Calculated properties

a free-standing (100) film of 6 cation layers cut from antipolar orthorhombic (Pbca) Hf0.5Zr0.5O2, indexed on a 10.0 × 5.2 × 5.1 Å cell, Hf and Zr in alternate planes, at +3% biaxial strain, bare by one-shot HSE06 on r2SCAN+rVV10 orbitals and geometries (remark: not checked against measurements; the k-mesh can miss a band edge) → ionisation energy (mean of both faces) 8.16 eV, electron affinity (mean of both faces) 3.03 eV, calculated band gap (counting any surface states) 5.13 eV
substrate-free HfO₂ film 6 cation layers thick, cut parallel to the (100) plane of the non-polar Pbcn crystal, Miller indices referred to a 4.9 × 5.7 × 5.2 Å cell, 2 H₂O adsorbed per 30 Å² surface cell on each side by r2SCAN+rVV10 (remark: the same calculation in HSE06 missed its lab check; sensitive to the arrangement of H; the k-mesh can miss a band edge) → ionisation energy (from the bulk band edge, mean of both faces) 7.56 eV
a free-standing (011) film of 6 cation layers cut from monoclinic (P21/c) ZrO2, bare by HSE06 on r2SCAN+rVV10 geometries (remark: this method missed its lab check; the k-mesh can miss a band edge) → ionisation energy (from the bulk band edge, mean of both faces) 6.92 eV
free-standing ZrO₂ slab (parent phase: monoclinic P21/c, orientation: (1̄11), cation layers: 6), clean surfaces, 2 Gd substituting for Zr and 1 O vacancy per 44 Å² cell, dopants in the surface cation layer by r2SCAN+rVV10 (remark: not checked against measurements; the k-mesh can miss a band edge; 4f levels left out) → ionisation energy (face near the dopants) 5.77 eV, ionisation energy (far face) 6.85 eV, electron affinity (face near the dopants) 1.88 eV, electron affinity (far face) 2.96 eV, calculated band gap (counting any surface states) 3.89 eV
free-standing ZrO₂ slab (parent phase: monoclinic P21/c, orientation: (1̄11), cation layers: 6), bare, doped with 1 Si for Zr per 44 Å² cell, dopants in the second cation layer by r2SCAN+rVV10 (remark: not checked against measurements; the k-mesh can miss a band edge) → ionisation energy (face near the dopants) 6.70 eV, ionisation energy (far face) 6.84 eV, electron affinity (face near the dopants) 2.79 eV, electron affinity (far face) 2.93 eV, calculated band gap (counting any surface states) 3.91 eV
a free-standing (001) film of 6 cation layers cut from polar orthorhombic (Pca21) HfO2, polar axis c, 1×2 cell, with 2 × (OH⁻ added on the positive face and H⁺ added on the negative face), doped with 1 Si for Hf per 52 Å² cell, dopants in the middle layers by r2SCAN+rVV10 (remark: not checked against measurements; sensitive to the arrangement of H; the k-mesh can miss a band edge) → ionisation energy (polarization's positive face) 7.01 eV, ionisation energy (polarization's negative face) 4.90 eV, electron affinity (polarization's positive face) 3.85 eV, electron affinity (polarization's negative face) 1.74 eV, calculated band gap (counting any surface states) 3.16 eV
a free-standing (001) film of 2 cation layers cut from anatase (I41/amd) TiO2, bare by one-shot HSE06 on r2SCAN+rVV10 orbitals and geometries (remark: not checked against measurements; the k-mesh can miss a band edge) → ionisation energy (mean of both faces) 7.67 eV
freestanding (112̄0)-oriented film of wurtzite ZnO (P63mc, 8 cation layers thick), pristine surface by r2SCAN+rVV10 (remark: the same calculation in HSE06 missed its lab check; the k-mesh can miss a band edge) → ionisation energy (from the bulk band edge, mean of both faces) 6.28 eV
free-standing (100) slab of polar orthorhombic (Pca21) Hf₀.₅Zr₀.₅O₂ with 6 cation layers, polar axis c, Hf and Zr in alternate planes, 1×2 cell, bare, doped with 1 La for Hf and 1 interstitial H per 51 Å² cell, dopants in the second cation layer at the face with the lower vacuum level before doping by r2SCAN+rVV10 (remark: not checked against measurements; includes a move of the H to the surface; the k-mesh can miss a band edge) → ionisation energy (face with the higher vacuum level before doping) 7.59 eV, ionisation energy (face with the lower vacuum level before doping) 6.66 eV, electron affinity (face with the higher vacuum level before doping) 3.71 eV, electron affinity (face with the lower vacuum level before doping) 2.78 eV, calculated band gap (counting any surface states) 3.88 eV
a free-standing (0001) film of 2 cation layers cut from wurtzite (P63mc) GaN, 2×2 cell, with 3 × (F⁻ added on the positive face and H⁺ added on the negative face) per 35 Å² cell by HSE06 on r2SCAN+rVV10 geometries (remark: not checked against measurements; sensitive to the arrangement of H; the k-mesh can miss a band edge) → ionisation energy (polarization's positive face) 7.70 eV, ionisation energy (polarization's negative face) 4.71 eV, electron affinity (polarization's positive face) 4.47 eV, electron affinity (polarization's negative face) 1.47 eV, calculated band gap (counting any surface states) 3.24 eV
substrate-free HfO₂ film 6 cation layers thick, cut parallel to the (101) plane of the tetragonal P42/nmc crystal, indexed on a 3.6 × 3.6 × 5.2 Å cell, bare, doped with 1 Ti for Hf per 45 Å² cell, dopants in the middle layers by r2SCAN+rVV10 (remark: not checked against measurements; the k-mesh can miss a band edge) → ionisation energy (mean of both faces) 7.12 eV, electron affinity (mean of both faces) 3.75 eV, calculated band gap (counting any surface states) 3.38 eV
free-standing HfO₂ slab (parent phase: monoclinic P21/c, orientation: (1̄11), cation layers: 6), bare slab, 2 Sc_Hf + 1 V_O per 44 Å² cell, Sc in the 2nd cation layer by r2SCAN+rVV10 (remark: not checked against measurements; the k-mesh can miss a band edge) → ionisation energy (face near the dopants) 6.87 eV, ionisation energy (far face) 6.85 eV, electron affinity (face near the dopants) 3.32 eV, electron affinity (far face) 3.29 eV, calculated band gap (counting any surface states) 3.56 eV